Simulation summary

formula; case; theory; remark; result
zircon (ZrSiO4); complex of phosphorus replacing silicon and yttrium replacing zirconium, charge +1, spin 1/2, about Cs symmetry, nucleus: O with 1 Si at 1.59 Å, 1 Zr at 2.14 Å and 1 Y at 2.35 Å, 2.52 Å from the atom with the most spin; r²SCAN on HSE06 geometries; in a test radical the isotropic part was over 25% off the all-electron value; "¹⁷O isotropic hyperfine coupling constant -3.28 MHz; ¹⁷O dipolar hyperfine coupling T (A∥ = a_iso + 2T) -6.64 MHz"
atomic Al adsorbed on Al/Ni-terminated NiAl(110) precovered with 5.3 Al(CH3) per nm²; 0.94 nm² cell; r²SCAN+rVV10//rev-vdW-DF2; the same calculation in rev-vdW-DF2 missed its lab check on clean surfaces; "formation energy, Al(s) reference 0.16 eV; change in adsorption energy relative to the clean surface (positive = weaker binding) -0.12 eV"
a-Ga-Zn-O (cation ratio Ga:Zn = 2:1); "Ga atom (bonded to 5 O; 3.93 Å from the defect) at an O vacancy (charge +2; the missing O was bonded to 2 Ga and 1 Zn; nearest metals Zn at 1.9 Å, Ga at 1.9 Å, Ga at 3.0 Å, Zn at 3.3 Å and Ga at 3.5 Å)"; HSE06 on r²SCAN geometries; "such values missed their lab check; a learned potential made the glass; the sign means little, as η is near 1"; quadrupole interaction constant C_Q of the ⁷¹Ga nucleus -10.7 MHz
AlCpCl2 adsorbed on Al-terminated D023-ZrAl3(110); -; rev-vdW-DF2; this method missed its lab check on binding energies; "harmonic free energy of adsorption at 10 Pa and 200 °C -0.99 eV; harmonic free energy of adsorption at 10 Pa and 300 °C -0.72 eV; harmonic free energy of adsorption at 10 Pa and 400 °C -0.45 eV"